DFT results

Formula  Symmetry  System  Method  Remark  Result
WAlN2  P3m1  neutral W-on-Al antisite (site 1 of 2), 32-atom cell  r²SCAN  -  N(E) within ~0.4 eV of E<sub>F</sub> 0.221 states/eV per atom
Mn<sub>2</sub>Fe<sub>4</sub>GeGa  Amm2  -  SevenNet-0 (machine-learned potential)  doubtful  E<sub>mix</sub> (ref. Mn<sub>6</sub>GeGa and Fe<sub>6</sub>GeGa, both Amm2) 11.48 meV atom⁻¹
CuMgCa  P2<sub>1</sub>/c  -  r²SCAN  -  a-axis lattice constant 6.526 Å; lattice parameter b 5.710 Å; unit cell dimension c 7.922 Å
BiLaCs<sub>2</sub>Se<sub>4</sub>  P2/m  -  GGA-PBEsol  -  calculated energy band gap 1.7 eV